- Pt5RuZn4 [P4/mmm]: vdW-DF-cx DOS near E_F (about ±0.2 eV) 0.541 states/eV per atom
- B19 WIr, -1.2% uniaxial deformation along [001]: DFT-PBEsol DOS near E_F (about ±0.2 eV) 0.586 states/eV per atom, Fermi-surface average of v_F 5.699 10⁵ m/s, strain energy 3.705 meV per atom, longitudinal stress in uniaxial tension (+) or compression (−) -6.741 GPa
- CdMgSTe [I-4m2], at 2 GPa: DFT-r2SCAN (remark: doubtful: the average over energy may be far from the value at the Fermi level itself, and can even change the other way) DOS near E_F (about ±0.2 eV) 0.053 states/eV per atom
- Ni₂AuIn [P4/mmm, no. 123], (100) biaxial strain, ε = +1.5%: DFT-PBEsol DOS near E_F (about ±0.2 eV) 0.330 states/eV per atom, Fermi-surface average of v_F 3.679 10⁵ m/s, strain energy 4.138 meV per atom, mean biaxial stress (tension positive) 3.169 GPa
- ReRu₃ [P6₃/mmc, no. 194]: DFT-PBEsol (remark: doubtful) DOS near E_F (about ±0.2 eV) 0.682 states/eV per atom
- BC2V6 [R-3], -1% biaxial strain in the (0001) plane: BEEF-vdW DOS near E_F (about ±0.2 eV) 0.792 states/eV per atom
- La₂Rh₄CuBi₃ [P4̄m2, no. 115]: HISS DOS near E_F (about ±0.2 eV) 0.310 states/eV per atom
- ordered InAu₂Sb₀.₅As₀.₅ [I4/mmm, no. 139]: DFT-HSE06 (remark: doubtful) DOS near E_F (about ±0.2 eV) 0.305 states/eV per atom